Computed values

Task: estimate the HSE06-D3(BJ) on r2SCAN+rVV10 geometries result for a 5-layer stack of MoS2 in AbA BcB AbA BcB CbC stacking (sites lettered from the bottom, anions in capitals) (remark: not checked against measurements).
Answer: electrostatic potential difference (vacuum above minus vacuum below) -51.0 mV and vertical 2D polarization (up is positive) -0.452 pC/m

Task: estimate the HSE06-D3(BJ) on r2SCAN+rVV10 geometries result for a stack of MoS2, MoS2 and WS2 (bottom to top) in AbA BcB CaC stacking (sites lettered from the bottom, anions in capitals, strained to a common lattice) (remark: not checked against measurements).
Answer: electrostatic potential difference (vacuum above minus vacuum below) -75.7 mV and vertical 2D polarization (up is positive) -0.670 pC/m

Task: estimate the HSE06-D3(BJ) on r2SCAN+rVV10 geometries result for AbA/BaB/AbA/BaB-stacked 4-layer WS2 (sites lettered from the bottom, anions in capitals) (remark: not checked against measurements).
Answer: electrostatic potential difference (vacuum above minus vacuum below) 0.0 mV and vertical 2D polarization (up is positive) 0.000 pC/m

Task: estimate the optB86b-vdW result for a bilayer of α-In2Se3 (fourfold side down) in AbBcA AbBcA stacking (sites lettered from the bottom, anions in capitals) (remark: not checked against measurements; rough, as the gap is nearly or fully closed; a layer's own planes slip at some shifts, so it may keep its form only by symmetry).
Answer: electrostatic potential difference (vacuum above minus vacuum below) -1886.5 mV

Task: estimate the HSE06-D3(BJ) on r2SCAN+rVV10 geometries result for a 5-layer stack of BN in Ab Ca Ab Ca Ac stacking (sites lettered from the bottom, anions in capitals) (remark: not checked against measurements).
Answer: electrostatic potential difference (vacuum above minus vacuum below) -114.2 mV and vertical 2D polarization (up is positive) -1.011 pC/m

Task: estimate the HSE06-D3(BJ) on r2SCAN+rVV10 geometries result for a 5-layer MoSe2 slab with the stacking sequence AbA-CaC-AbA-CaC-AbA (sites lettered from the bottom, anions in capitals) (remark: not checked against measurements).
Answer: electrostatic potential difference (vacuum above minus vacuum below) 0.0 mV and vertical 2D polarization (up is positive) 0.000 pC/m

Q: What does rev-vdW-DF2 give for a bilayer of WSSe (Se-W-S from the bottom) on MoSSe (S-Mo-Se from the bottom) in AbA AcA stacking (sites lettered from the bottom, anions in capitals, strained to a common lattice) (remark: not checked against measurements)?
A: The electrostatic potential difference (vacuum above minus vacuum below) is 41.1 mV.

Q: What does optB86b-vdW give for a parallel bilayer of PtSe2 on SnS2 midway between AbC AbC and AbC BcA stacking (sites lettered from the bottom, anions in capitals, strained to a common lattice) (remark: not checked against measurements)?
A: The electrostatic potential difference (vacuum above minus vacuum below) is 31.0 mV.

Task: estimate the rev-vdW-DF2 result for a vdW heterojunction of 1L Bi2Se3 on 1L InSe with antiparallel AbbA-AcBaC stacking order (sites lettered from the bottom, anions in capitals, strained to a common lattice) (remark: not checked against measurements).
Answer: electrostatic potential difference (vacuum above minus vacuum below) -40.0 mV

Task: estimate the HSE06-D3(BJ) on r2SCAN+rVV10 geometries result for a parallel bilayer of PtS2 on H-MoTe2 in AbA CaB stacking (sites lettered from the bottom, anions in capitals, strained to a common lattice) (remark: not checked against measurements).
Answer: electrostatic potential difference (vacuum above minus vacuum below) -126.4 mV

Q: What does rev-vdW-DF2 give for an antiparallel-stacked PtSe2 bilayer in the AbC AcB configuration (sites lettered from the bottom, anions in capitals) (remark: not checked against measurements)?
A: The electrostatic potential difference (vacuum above minus vacuum below) is 85.0 mV, the ω_shear (rigid layers) is 18.2 cm^-1, the wavenumber of the rigid-layer breathing mode is 27.5 cm^-1 and the interlayer electrostatic potential difference (top minus bottom, averaged over each layer's atoms) is 72.1 mV.